When CdSnS (P3m1, trigonal) (under biaxial strain of +1.2% in the (0001) plane) is calculated with HSE12s, the density of states within about 0.2 eV of the Fermi energy is 0.283 states/eV per atom and the mean carrier speed at the Fermi energy is 7.495 10⁵ m/s.

We ran PBEsol+SOC on TiCo3Al2 (P4/mmm) and found that its density of states within about 0.2 eV of the Fermi energy is 0.597 states/eV per atom, its largest on-site spin moment is 0.367 μ_B and its largest orbital moment magnitude on any atom is 0.018 μ_B.

We ran HSE06 on Sr2Cu3O5 (Cmmm) (+0.8% uniaxial strain along [100]) and found that its density of states within about 0.2 eV of the Fermi energy is 0.254 states/eV per atom, its E_strain is 0.455 meV/atom and its σ_uniaxial (tensile > 0) is 1.298 GPa.

When Ti6AlPb (P-6m2, hexagonal) is calculated with MS-PBEl (remark: doubtful: the average over energy may be far from the value at the Fermi level itself, and can even change the other way), the density of states within about 0.2 eV of the Fermi energy is 0.839 states/eV per atom.

We ran AM05 on Mg4CrSTe4 (I-4, tetragonal) and found that its density of states within about 0.2 eV of the Fermi energy is 0.355 states/eV per atom, its spin polarization near the Fermi level is 100 % and its largest on-site spin moment is 3.617 μ_B.

We ran LDA on YNiAu4 (F-43m, cubic) and found that its density of states within about 0.2 eV of the Fermi energy is 0.621 states/eV per atom.

We ran SG4 on V2TiZr2N5 (R3m, rhombohedral) (-0.75% [0001] uniaxial strain) and found that its density of states within about 0.2 eV of the Fermi energy is 0.504 states/eV per atom, its E_strain is 0.566 meV/atom and its σ_uniaxial (tensile > 0) is -2.263 GPa.

When Ti2SnSe6 (P-31m, trigonal) is calculated with rev-vdW-DF2, the density of states within about 0.2 eV of the Fermi energy is 0.403 states/eV per atom.

We ran PBEsol on Fe2Ni (P-3m1, trigonal) and found that its density of states within about 0.2 eV of the Fermi energy is 1.307 states/eV per atom, its spin polarization near the Fermi level is -75.66 % and its largest on-site spin moment is 2.665 μ_B.

We ran WC on WCu3 (Fm-3m, cubic) (under biaxial strain of -2.4% in the (001) plane) (remark: doubtful: the average over energy may be far from the value at the Fermi level itself, and can even change the other way) and found that its density of states within about 0.2 eV of the Fermi energy is 0.581 states/eV per atom.

We ran optB88-vdW on KNi2Sb2P2 (Immm) (+3% shear strain between [010] and [001]) and found that its density of states within about 0.2 eV of the Fermi energy is 0.425 states/eV per atom.

When KHfCl3 (P6_3/mmc, hexagonal) is calculated with r2SCAN (remark: doubtful), the density of states within about 0.2 eV of the Fermi energy is 0.343 states/eV per atom.